Al₂Ge₂K (space group I4/mmm) by r2SCAN meta-GGA => net magnetic moment μ 0.00 Bohr magnetons per atom
AuPdSe₄ (space group P2/m) by r2SCAN meta-GGA => net magnetic moment μ 0.00 Bohr magnetons per atom
CaCdF₄ (space group I4₁/amd) by r2SCAN+rVV10 => net magnetic moment μ 0.00 Bohr magnetons per atom
Ge₃Se₂Te (space group P3m1) by r2SCAN+rVV10 => net magnetic moment μ 0.00 Bohr magnetons per atom